At the PBE0-D3(BJ)//ωB97X-D3(BJ) level, the gas-phase dissociative ionization e⁻ + In(NEtMe)2 → In(NEtMe)⁺ + NEtMe + 2 e⁻ (remark: not checked against measurements) shows a reaction threshold energy from thermochemistry at 0 K of 7.30 eV. According to PBE0-D3(BJ)//ωB97X-D3(BJ), the gas-phase dissociation SnH(OMe) → SnH + OCH3 (remark: not checked against measurements) has a BDE(0 K) of 3.10 eV. According to r²SCAN-D4//ωB97X-D3(BJ), gaseous La(SH) (name: (sulfanyl)lanthanum) has a relative electronic energy of the triplet (singlet = 0) of 0.01 eV. At the r²SCAN with HSE06 band edges level, the point defect Mg_{i} in alpha-trisilicon tetranitride [P31c] (remark: a lower state may be missing; such peaks were too low in GaN) shows a photoluminescence peak energy for radiative recombination of a valence-band hole with the defect in charge state 0 of 2.39 eV. At the ωB97M-V//ωB97X-D3(BJ) level, gaseous La(OMe)3 (name: trimethoxolanthanum) shows an O 2p weight in the hole orbital created by vertical ionization of 76 %, a H 1s weight in the hole orbital created by vertical ionization of 14 %, a C 2p weight in the hole orbital created by vertical ionization of 5 % and an rms radius of the hole orbital for vertical ionization of 1.5 Å. At the CCSD(T)//ωB97X-D3(BJ) level, gaseous W(OMe) (name: methoxotungsten) (remark: not checked against measurements; a ground state's spin is unsure) shows a vertical IE of 7.16 eV, an adiabatic ionization potential of 7.11 eV, a vertical electron affinity (VEA) of 0.58 eV and an adiabatic electron affinity (EA_a) of 0.80 eV. At the RPBE//rev-vdW-DF2 level, OSiO(ads) on Rh(111) (remark: the same calculation in rev-vdW-DF2 missed its lab check) shows a reaction energy to form it from the gases H2O, SiH4 and H2 of -0.33 eV. At the r2SCAN level, H_i defect in amorphous In-Ga-Zn oxide, cation ratio In:Ga:Zn = 10:1:1 (-1 charge state, Ga–OH–In hydroxyl, d(Ga–O) = 2.00 Å, d(In–O) = 2.17 Å, d(H···O) = 2.33 Å to the next O) (remark: a learned potential made the glass; this method's wavenumbers just missed their lab check) shows a harmonic O–H stretch wavenumber of 3664 cm^-1, a d(O–H) of 0.970 Å and a q_Bader(H) of 0.58 e. According to B3LYP-D4/C-PCM, OH⁻-induced splitting of Hf(OH)3-OHf(OH)3 (HfO2 model cluster) at its Hf–O bond under aqueous conditions (extra explicit H2O: 2, etchant: 1 mol/L, reaction type: hydrolysis) (remark: this method missed its lab check; the metal has fewer neighbors than in many solids, so may react far more easily than its film; the metal may hold too few waters; ωB97M-V's barriers on metals are below measured ones; forms with a further bridge, which can be much lower, were left out) has a Gibbs free energy rise ΔG (25 °C, between the two barrier-defining points of ωB97M-V) of 47.1 kJ/mol. At the optB88-vdW//rev-vdW-DF2 level, CHNH(ads) → CH(ads) + NH(ads) on ε-TaN(10-11) (N termination) (remark: the same calculation in rev-vdW-DF2 missed its lab check) shows an Ea from the adsorbed reactant of 1.65 eV. At the r²SCAN ΔSCF on r²SCAN+rVV10 geometries level, a surface Ni atom (bonded to 6 Al and 4 Ni, and to Si of the adsorbate; 0.1 Å below the adsorbate-free surface's top heavy atom; one of 2 alike) beside intact adsorbed SiF2 on clean NiAl(110) (areal coverage of 1.08 per square nanometer) (remark: its lab check passed, but had no case like this) shows an EB(Ni 2p3/2) (EF = 0, calibrated to one experimental line) of 853.20 eV, a XPS chemical shift of Ni 2p3/2 from the substrate component of 0.32 eV, a ΔBE_initial(Ni 2p3/2) vs. substrate peak of 0.30 eV and a final-state relaxation term in BE(Ni 2p3/2) − BE(substrate Ni 2p3/2) of 0.02 eV. According to transition-state theory on optB88-vdW//r²SCAN+rVV10, the reaction [C4H9O3P]H* + MoCl5 → [C4H9O3P]MoCl4* + HCl at a full inhibitor layer of butylphosphonic acid (bound by BuPO3H2 + OH* → PC4H10O3* + H2O; 1.4 per nm²), less one molecule per cell, on amorphous WO3 with 4.1 × 10¹⁴ OH/cm² (model of W native oxide) (1.46 nm² periodic slab, gas held at 10 Pa) (remark: not checked against measurements; from a constrained structure, not a true saddle; one patch of a glass that a learned potential made; the true top may be higher; with estimated vibrations) has an Arrhenius activation energy of the reaction from the adsorbed state at 400 °C of 0.61 eV, a common logarithm of the forward reaction rate coefficient (per second, from the adsorbed state) at 400 °C of 8.6 and a decadic logarithm of the reaction probability per incident molecule at 400 °C of -1.7. According to r²SCAN+rVV10, Ir(111) with 25% of its top-layer atoms replaced by Ge (remark: the added element's arrangement is assumed) has an εd (surface-layer Ir, EF = 0) of -2.08 eV. According to r²SCAN on HSE06 geometries, the Cr_{i}-Al_{Si} associate in diamond cubic elemental silicon (charge 0, spin 5/2, about C3v symmetry, nucleus: Si with 4 Si at 2.32 to 2.41 Å and 1 Cr at 2.50 Å, 2.5 Å from the atom with the most spin, mean of 3 alike) (remark: the isotropic part lacks core polarization) has an isotropic HFCC of ²⁹Si of 7.98 MHz and an anisotropic ²⁹Si hyperfine constant b (A∥ = a + 2b) of 0.80 MHz. According to r2SCAN, an O atom (bonded to 2 In and 2 Zn; 3.73 Å from the defect) at interstitial H (charge +1; as a hydroxyl; nearest metals Zn at 2.3 Å, In at 2.4 Å, In at 2.5 Å, Zn at 2.6 Å and In at 3.0 Å) in amorphous In-Ga-Zn-O (In:Ga:Zn = 5:1:6) (remark: not checked against measurements; a learned potential made the glass; without the cell's charged background, about 0.2 eV higher per unit of positive charge; with the core hole its sign may differ) has an O 1s binding energy shift in the initial-state approximation, relative to the O mean in the pristine film of 0.19 eV and an initial-state ΔBE(O 1s) vs. the same atom without the defect of 0.14 eV. At the RPBE level, a single copper adatom on Mo(110) whose surface layer is a quarter Pd (remark: not checked against measurements; the added element's arrangement is assumed) shows a lowest hopping diffusion barrier of 0.384 eV and an Ea for exchange with a surface atom of 0.577 eV.